Computed values

Formula, Case, Method, Remark, Result
clean monoclinic HfO2(-111), "ordered monolayer of the carboxylic acid C19H38O2 (R-COOH → RCOO* + H*, R = octadecyl, H* on a surface anion)", r2SCAN+rVV10 on rev-vdW-DF2 geometries, this kind of calculation missed its lab check, "energetically most favourable coverage on a per-molecule basis, of 2.29 and 4.58 2.29 molecules/nm²"
adsorbate-free Mo(110) surface, "ordered monolayer of the thiol C2H6S (R-SH → RS* + ½ H2, R = ethyl)", BEEF-vdW on rev-vdW-DF2 geometries, this kind of calculation missed its lab check, "surface density that minimises the energy per adsorbed molecule (3.58, 4.09 and 4.77 compared) 3.58 molecules/nm²"
adsorbate-free Cu(111) surface, "ordered monolayer of the thiol C12H26S (R-SH → RS* + ½ H2, R = dodecyl)", r2SCAN+rVV10 on rev-vdW-DF2 geometries, this kind of calculation missed its lab check; without the metal adatoms that real thiolates bind, "surface density that minimises the energy per adsorbed molecule (3.64, 4.55 and 5.21 compared) 3.64 molecules/nm²"
bare Cu2O(111) surface, "ordered monolayer of the amine C10H6F17N (R-NH2 → RNH2*, R = 1H,1H,2H,2H-perfluorodecyl)", rev-vdW-DF2, "this kind of calculation missed its lab check; a non-stoichiometric surface may be more stable; at one density or more, includes a rearrangement of the surface; at one density or more, the reference surface relaxed to a lower form", "surface density that minimises the energy per adsorbed molecule (1.61, 2.15 and 3.23 compared) 1.61 molecules/nm²"
OH-covered (0001) face of α-Al2O3 bearing 15.3 bridging OH groups per square nanometre, "ordered monolayer of the silanetriol C4H12O3Si (O-H* + R-Si(OH)3 → O-Si(OH)2R* + H2O, R = butyl)", optB88-vdW on rev-vdW-DF2 geometries, this kind of calculation missed its lab check; the silanes aren't cross-linked, "energetically most favourable coverage on a per-molecule basis, of 3.41 and 5.11 3.41 molecules/nm²"
adsorbate-free Ru(0001) surface, "ordered monolayer of the carboxylic acid C3H6O2 (R-COOH → RCOO* + ½ H2, R = ethyl)", optB88-vdW on rev-vdW-DF2 geometries, this kind of calculation missed its lab check, "surface density that minimises the energy per adsorbed molecule (3.97, 4.54 and 5.29 compared) 4.54 molecules/nm²"
clean monoclinic WO3(001), "ordered monolayer of the sulfonic acid C18H38O3S (R-SO3H → RSO3* + H*, R = octadecyl, H* on a surface anion)", optB88-vdW on rev-vdW-DF2 geometries, "this kind of calculation missed its lab check; at one density or more, protons moved, so the layer isn't quite the equation's product", "energetically most favourable coverage on a per-molecule basis, of 1.84 and 3.69 3.69 molecules/nm²"
(0001)-oriented alpha-quartz SiO2 substrate with 9.7 geminal surface hydroxyls per nm², "ordered monolayer of the aminosilane C16H21NSi (O-H* + R-SiMe2(NMe2) → O-SiMe2R* + HNMe2, R = biphenyl-4-yl)", BEEF-vdW on rev-vdW-DF2 geometries, "this kind of calculation missed its lab check; at one density or more, includes a rearrangement of the surface", "surface density that minimises the energy per adsorbed molecule (1.95, 2.44 and 3.25 compared) 1.95 molecules/nm²"
clean monoclinic ZrO2(-111), "ordered monolayer of the phosphonic acid C12H27O3P (R-PO(OH)2 → RPO3H* + H*, R = dodecyl, H* on a surface anion)", optB88-vdW on rev-vdW-DF2 geometries, "this kind of calculation missed its lab check; at one density or more, a proton has passed between the heads, so the equation gives their average form; at one density or more, protons moved, so the layer isn't quite the equation's product", "energetically most favourable coverage on a per-molecule basis, of 2.25 and 4.51 2.25 molecules/nm²"
bare W(110), "ordered monolayer of the thiol C6H5F9S (R-SH → RS* + ½ H2, R = 1H,1H,2H,2H-perfluorohexyl)", r2SCAN+rVV10 on rev-vdW-DF2 geometries, this kind of calculation missed its lab check, "surface density that minimises the energy per adsorbed molecule (2.36, 2.83 and 3.54 compared) 2.36 molecules/nm²"